Calculated properties

Crystal & Symmetry & System & Theory & Result \\
\hline
orthorhombic B$_{2}$FeNiW$_{2}$ & Pmn2$_{1}$, no. 31 & without spin polarization & r2SCAN & calculated density 13.70 g/cm3; atomization energy per atom 6.58 eV/atom; Fermi-level density of states 0.336 per eV per atom \\
monoclinic I$_{6}$Pb$_{2}$Pt & P2$_{1}$/c, no. 14 & - & r²SCAN+rVV10 & mean atomic volume 36 Å^3/atom \\
tetragonal Co$_{2}$InPdSe$_{4}$ & P-42m, no. 111 & - & r2SCAN & calculated density 5.87 g/cm3; atomization energy per atom 3.60 eV/atom; Fermi-level density of states 0.501 per eV per atom \\
tetragonal AsClFe$_{2}$O$_{4}$ & I4$_{1}$/a, no. 88 & - & r²SCAN+U & max. atomic moment 3.45 μB; saturation magnetization 0.00 T; energy of the lowest non-ferromagnetic order relative to the ferromagnetic state -20 meV per magnetic atom \\
hexagonal BeCaGePt$_{3}$ & P-6m2, no. 187 & - & r2SCAN & calculated bandgap 0.0 eV \\
H4P4O12 & I-4 & - & r2SCAN & mean atomic volume 16 Å^3/atom \\
monoclinic FeSSi & P2$_{1}$/c, no. 14 & - & PBE & formation energy per atom -0.4 eV/atom \\
CsCl-type RuTi & - & - & PBE & magnetic moment per atom 0.0 μ_B/atom \\